Calculated properties

gaseous SnH2(NMe3) (name: dihydrido(trimethylamine)tin) was studied in binary-encounter-Bethe (BEB) theory on G0W0 levels//ωB97X-D3(BJ) (remark: not checked against measurements), where its electron-impact TICS at 50 eV equals 16.9 Å², its electron-impact TICS at 70 eV equals 17.2 Å², its electron-impact TICS at 100 eV equals 16.2 Å², its electron-impact TICS at 200 eV equals 12.3 Å², its electron-impact TICS at 500 eV equals 6.99 Å² and its electron-impact TICS at 1000 eV equals 4.18 Å².

Within DFT (r2SCAN), dissolved Ta in NbC (space group #225) (Δμi ≤ 0 and vacancy E_f ≥ 0 as the only bounds on the rich limits, no limits from other compounds) (remark: this method missed its lab check; this route is in doubt) is found to have an equilibrium activation energy Q for diffusion via Nb vacancies in the Nb-rich limit, measured from its lowest-energy site of 8.22 eV and an equilibrium activation energy for diffusion by the Nb vacancy mechanism, relative to its most stable site (C-rich limit) of 8.16 eV.

Within PBEsol ΔSCF on r2SCAN+rVV10 geometries, a C atom (bonded to H and 2 C, and to Co of the surface; one of 4 alike) of intact adsorbed CoCp2 on uncovered (0001) face of cobalt (adsorbate coverage of 1.19 per nm²) (remark: its lab check passed, but had no case like this; partly dissociated, with a bond stretched by over 18%; at best metastable, as a reacted form is lower) is found to have a binding energy of the C 1s photoemission line (zero at the Fermi level, calibrated using one measured line) of 283.90 eV.

Ga on Si's site near the interface of Si3N4 on the polar faces of Al0.25Ga0.75N (1.9 Å into the amorphous Si3N4 from interface 1, the metal face, (0001), of Al0.25Ga0.75N against Si3N4, at a site bonded to 4 N) was studied in hybrid DFT (HSE06) (remark: one site in one model; includes a wider rearrangement of the stack; involves a charge at which the stack's own anions bond to each other; the defect moves or rebonds away from this site; this method missed its lab check; includes rebonding), where its mass-weighted distortion ΔQ (+1/-1) equals 21.7 amu^½ Å.

A C atom (bonded to 2 F and C; one of 2 alike) of intact adsorbed hexafluorobutadiene on bare anatase TiO2(101) (coverage 0.86 per nm²) was studied in r2SCAN ΔSCF on r2SCAN+rVV10 geometries (remark: not checked against measurements; at best metastable, as a reacted form is lower), where its initial-state C 1s binding energy shift with respect to C bound to 2 F and another C in gaseous C4F6 equals 0.84 eV.

Within G0W0@ωB97X-D3(BJ)//ωB97X-D3(BJ), gaseous Hf(NH2)3(NMe2) (name: triamido(dimethylamido)hafnium) (remark: not checked against measurements) is found to have a binding energy of occupied level 13, counted from the highest, with levels of like energy grouped of 19.7 eV, a binding energy of occupied level 14, counted from the highest, with levels of like energy grouped of 22.7 eV, a binding energy of occupied level 15, counted from the highest, with levels of like energy grouped of 25.2 eV, a binding energy of occupied level 16, counted from the highest, with levels of like energy grouped of 26.9 eV and a binding energy of occupied level 17, counted from the highest, with levels of like energy grouped of 39.5 eV.

the reaction Al(CH3CH(CH2)CH3)2(iPr-amd)* → Al(CH3CH(CH2)CH3)(iPr-amd)* + CH3CH(CH2)CH3* on Al-terminated Ni2Al3(10-11) (iPr-amd: N,N'-diisopropylacetamidinate) was studied in harmonic transition-state theory on rev-vdW-DF2 (remark: this method missed its lab check on barriers), where its log10 of the rate constant of the forward reaction in s⁻¹ at 200 °C equals 6.2, its log10 of the rate constant of the forward reaction in s⁻¹ at 300 °C equals 7.4, its log10 of the rate constant of the forward reaction in s⁻¹ at 400 °C equals 8.2, its log10 of the reverse reaction rate per site in s⁻¹ at unit coverages and 300 °C equals -4.8 and its log10 of the reactive uptake coefficient per gas-surface collision at T = 300 °C equals -0.6.

Within DD-PBE0 on HSE06 geometries, the complex formed by antisite phosphorus on the indium sublattice and antisite phosphorus on the indium sublattice in zinc-blende InP (charge -1, spin 1/2, about C1 symmetry, nucleus: In with 4 P at 2.55 to 2.57 Å, 3.74 Å from the atom with the most spin) (remark: this charge is never the stable one; the isotropic part lacks core polarization) is found to have an isotropic part of the ¹¹⁵In hyperfine interaction of 235 MHz and an axial hyperfine parameter b for indium-115 (with A∥ = a + 2b) of 6.36 MHz.

Within r2SCAN+rVV10, a Ga atom (in C2H6GaO; bonded to O and C, and to 2 O of the surface) of the adsorbed product of the step O-GaEt2* + H2O → O-GaEt(OH)* + C2H6 (earlier: GaEt3 binds at O-H and loses Et as C2H6) on hydroxylated monoclinic HfO2(-111), with 2.3 terminal OH and 2.3 bridging OH per nm² (coverage 0.76 per nm²) (remark: the product may have lower forms) is found to have a bond length d(Ga-O) of 1.91 Å, a bond length d(Ga-C) of 1.94 Å, a distance from Ga to the nearest surface O atom of 1.83 Å, a max. Ga-O bond length (adsorbate-substrate) of 1.93 Å and a height above the topmost non-hydrogen atom of the adsorbate-free surface of 0.8 Å.

Within rev-vdW-DF2, the band of the symmetric Ru-C stretch of CH bonded to two C and Ru (one mode per cell) at the reacting site after the step RuCp2 → Ru(C5H5)* + C5H5* on (2×2)-O/Ru(0001), 0.25 ML in hcp hollow sites (cell area 1.0 nm²) (remark: another conformer than in r2SCAN+rVV10; the product may have lower forms) is found to have a mean length of the bonds involved in the stretch of 2.201 Å.

Within DFT (r2SCAN), an O atom (neighbours Ga at 1.83 Å (which has 3 O), In at 2.16 Å (5 O), In at 2.20 Å (6 O); 4.43 Å from the defect) at an O vacancy holding one H (charge 0; as H on metal; the missing O was bonded to 3 In; nearest metals In at 1.9 Å, In at 2.3 Å, In at 2.8 Å, In at 3.1 Å and Ga at 3.1 Å) in amorphous In-Ga-Zn oxide (In:Ga:Zn = 4:1:1) (remark: not checked against measurements; a learned potential made the glass; the structure isn't a minimum in HSE06; this form is never the stable one in HSE06) is found to have an isotropic hyperfine interaction constant of the ¹⁷O nucleus of -46.7 MHz, a ¹⁷O hyperfine principal value (smallest in magnitude) of -31.2 MHz, a principal ¹⁷O HFCC (middle in magnitude) of -32.1 MHz and a principal value of A(¹⁷O) with the largest magnitude of -76.8 MHz.

Within HSE06 on r2SCAN geometries, an O atom (bonded to 1 Ga and 3 Zn at 1.84 to 2.20 Å) in amorphous phase of In-Ga-Zn-O with 2:1:3 cation stoichiometry (undefected host, quenched structure no. 5) (remark: such values missed their lab check; a learned potential made the glass; the sign means little, as η is near 1) is found to have a ¹⁷O quadrupole coupling constant (C_Q) of 1.92 MHz.

the gas-phase dissociative electron attachment e⁻ + TiH(iPr)3 → Ti(iPr)3 + H⁻ was studied in B2GP-PLYP-D3(BJ)//ωB97X-D3(BJ) (remark: not checked against measurements), where its thermochemical threshold at 0 K equals 2.46 eV.

an SnS-type monolayer of SnTe (at +2% strain along the armchair axis with the other axis held, in a form that is relaxed from a start with the two planes slid opposite ways, and the metals close together between the chalcogens, on the polar form's lattice) was studied in DFT (r2SCAN) (remark: not checked against measurements), where its energy referenced to the polar state equals 102.24 meV per 4-atom cell.

Within r2SCAN+rVV10, an anatase TiO2 supercell of 16 formula units with 1 B and 1 Ta substituting for Ti (lowest-energy configuration found, zero stress, space group P1, axes of the ideal anatase cell with a ≤ b) (remark: not checked against measurements; the cell is polar, so this may be a frozen ferroelectric's response; includes local shifts around the defects) is found to have a polarization P from ionic displacements and formal charges of 11.0 μC cm⁻².

SiH2CH3 adsorbed on Ni/Si-terminated NiSi(111) precovered with 1.9 (Cp) per nm² (1.54 nm² cell) was studied in rev-vdW-DF2, where its nearest-neighbour distance from adsorbate Si to surface Si equals 2.36 Å, its length of the C–H bond in the adsorbed state equals 1.10 Å, its length of the C–Si bond in the adsorbed state equals 1.89 Å and its length of the Si–H bond in the adsorbed state equals 1.50 Å.

Within hybrid DFT (HSE06), a regular Si-Si bond with added S near the interface of SiO2 on Si(001) (0.2 Å into the amorphous SiO2 from interface 2) (remark: one site in one model; this method missed its lab check) is found to have an isotropic Si-29 hyperfine coupling constant of the atom with the largest spin density, charge state +1 of -721.1 MHz.

Within HSE06 ΔSCF on r2SCAN+rVV10 geometries, a C atom (in C2H6Al; bonded to 3 H and Al) of reacted AlMe2Cl (split into C2H6Al (on F, O and Zn) and Cl (on Zn)) on fluorinated wurtzite ZnO(10-10) with 11.9 F per nm² (adsorbate coverage of 0.75 per nm²) (remark: its lab check passed, but had no case like this; the surface is metastable, as it has a lower form; other products may be lower) is found to have a C 1s binding energy (referenced to the vacuum level of the adsorbate-free surface, calibrated to one measured line) of 289.05 eV.

Within DFT (r2SCAN), the complex formed by silicon on the zirconium site and yttrium on the zirconium site in monoclinic ZrO2 (net charge -1 e) is found to have a Bader charge of one O atom 4.3 Å from the defect center of -1.36 e, a Bader charge of one Zr atom 4.6 Å from the defect center of 2.65 e and a Bader charge of one Zr atom 4.7 Å from the defect center of 2.65 e.

An O atom (bonded to 4 In; 3.13 Å from the defect) at an O vacancy holding two H (charge +2; as one H on metal and a hydroxyl; the missing O was bonded to 4 In; nearest metals In at 1.9 Å, In at 2.0 Å, In at 2.4 Å, In at 2.6 Å and In at 3.3 Å) in In-Zn-O in the amorphous phase (In:Zn at. ratio 2:1) was studied in LAK on r2SCAN geometries (remark: such values missed their lab check; a learned potential made the glass; includes a lasting rearrangement of the glass), where its ¹⁷O quadrupole coupling constant (C_Q) equals 2.15 MHz.

Within hybrid DFT (HSE06), a regular Si-Si bond with added H and OH near the interface of SiO2 on Si0.75Ge0.25(001) strained to Si (in the Si0.75Ge0.25, 1.6 Å away from interface 1) (remark: one site in one model; its depth differs with its charge) is found to have a M_tot (spin) for charge state +2 of 0.00 μ_B.

Within rev-vdW-DF2, the reaction Mo(PhEt)2* → Mo(cyclo[C(CHCH3)CHCHCHCHCH])(PhEt)* + H* on Mo(321) precovered with 0.6 PhEt per nm² (1.67 nm² cell, PhEt: ethylbenzene) (remark: this method missed its lab check on clean surfaces' barriers; it binds differently on the clean surface) is found to have a transition-state destabilization relative to the clean surface, both energies referenced to the gas (positive = less stable) of 0.33 eV.

gaseous Si(vinyl)4 (name: tetravinylsilane) was studied in binary-encounter-Bethe (BEB) theory on G0W0 levels//ωB97X-D3(BJ) (remark: not checked against measurements), where its electron-impact TICS at 10 eV equals 0.0169 Å², its electron-impact TICS at 12 eV equals 1.34 Å², its electron-impact TICS at 15 eV equals 4.19 Å², its electron-impact TICS at 20 eV equals 9.69 Å², its electron-impact TICS at 30 eV equals 17.6 Å² and its electron-impact TICS at 50 eV equals 23.6 Å².

Within DFT (r2SCAN), an O atom (bonded to 3 In and 1 Ga at 1.84 to 2.51 Å) in In-Ga-O in the amorphous phase (In:Ga at. ratio 2:1) (undefected host, quenched structure no. 8) (remark: such values missed their lab check; a learned potential made the glass) is found to have a ¹⁷O quadrupole coupling constant (C_Q) of -3.19 MHz and an electric-field-gradient (EFG) asymmetry η of 0.68.